First-principles data

| Crystal | Space group | System | Functional | Largest host-atom relaxation distance [Å] |
|---|---|---|---|---|
| GeSi2 | P3m1 | neutral Li in an interstitial position (Li(i)), 24-atom cell | GGA-PBEsol | 0.101 |
| TiTaSi2 | R-3m | neutral H interstitial, 28-atom cell | GGA-PBE | 0.131 |
| Ta3NbTi2C6 | Pm | neutral N in an interstitial position (N(i)), 24-atom cell | GGA-PBE | 0.176 |
| stannic sulfide | I-42d | neutral H in an interstitial position (H(i)), 30-atom cell | GGA-PBE | 0.496 |
| ordered Ge0.25Si0.75 | P3m1 | neutral Li in an interstitial position (Li(i)), 36-atom cell | GGA-PBE | 0.075 |
| Zr4Ru2N | Fd-3m | neutral O in an interstitial position (O(i)), 28-atom cell | r²SCAN | 0.045 |
| CaTi4P6O24 | R-3 | neutral Ti interstitial, 35-atom cell | GGA-PBEsol | 0.441 |
| anti-rutile dititanium nitride | - | neutral O in an interstitial position (O(i)), 24-atom cell | GGA-PBE | 0.209 |
| beta-FeB | Pnma | neutral B interstitial, 32-atom cell | GGA-PBE | 0.224 |
| GeSiCSn | P3m1 | neutral Si interstitial, 32-atom cell | r²SCAN | 1.448 |
| TaVC | P3m1 | neutral vanadium self-interstitial, 27-atom cell | GGA-PBE | 1.873 |
| ZrCuSiAs | P4/nmm | neutral As self-interstitial (As(i)), 32-atom cell | GGA-PBEsol | 2.092 |
| Y3Si2I | P-3m1 | neutral H in an interstitial position (H(i)), 24-atom cell | GGA-PBEsol | 0.167 |
| fcc platinum | - | neutral N in an interstitial position (N(i)), 27-atom cell | GGA-PBE | 0.185 |
| zinc-blende Si0.5Ge0.5 | - | neutral F in an interstitial position (F(i)), 32-atom cell | r²SCAN | 0.838 |
| LiBC | P63/mmc | neutral O interstitial, 54-atom cell | GGA-PBE | 0.265 |
| ordered Ta0.5Nb0.5C | R-3m | neutral H in an interstitial position (H(i)), 28-atom cell | GGA-PBEsol | 0.154 |
| ordered W0.5Mo0.5S2 | P-6m2 | neutral F in an interstitial position (F(i)), 24-atom cell | PBE+D3(BJ) | 0.156 |
| Ti3Al | P63/mmc | neutral H interstitial, 24-atom cell | GGA-PBEsol | 0.024 |
| NaAg2Br2I | P3m1 | neutral Ag interstitial, 24-atom cell | GGA-PBEsol | 2.446 |
| Zn3Al2SnO8 | Cm | neutral H in an interstitial position (H(i)), 28-atom cell | r²SCAN | 0.432 |
| Hf4C3N | Pm-3m | neutral O in an interstitial position (O(i)), 32-atom cell | r²SCAN | 0.319 |
| ordered Cd0.75Zn0.25S | P3m1 | neutral Zn self-interstitial (Zn(i)), under -2.4% of biaxial strain in the (0001) plane (on the ordered crystal's own axes), 32-atom cell | DFT-LDA | 0.234 |
| zinc-blende aluminium antimonide | - | neutral F in an interstitial position (F(i)), 32-atom cell | GGA-PBE | 0.518 |
| PbSb2O6-type strontium metaantimonate | - | neutral Sb self-interstitial (Sb(i)), 27-atom cell | GGA-PBE | 2.014 |
| Ti5Te4 | I4/m | neutral N in an interstitial position (N(i)), 27-atom cell | GGA-PBEsol | 0.207 |
| ordered Mg0.2Zn0.8O | Cm | neutral O self-interstitial (O(i)), 30-atom cell | GGA-PBE | 0.786 |
| Mg3ZnS3O | Amm2 | neutral Mg vacancy defect (Vac(Mg)) (next to 2 O), 32-atom cell | r²SCAN | 0.497 |
| HfGeSi4N8 | I-4 | neutral Si interstitial, 28-atom cell | GGA-PBEsol | 1.067 |
| La3AgSiS7 | P6_3 | neutral La self-interstitial (La(i)), 24-atom cell | r²SCAN | 1.124 |
| caesium calcium hydride | R-3m | neutral O in an interstitial position (O(i)), under -1% of biaxial strain in the (111) plane (on the ordered crystal's own axes), 45-atom cell | DFT-LDA | 1.074 |
| Sn2Si3C2Ge3 | P1 | neutral Si vacancy defect (Vac(Si)) (site 2 of 3), 30-atom cell | GGA-PBE | 0.549 |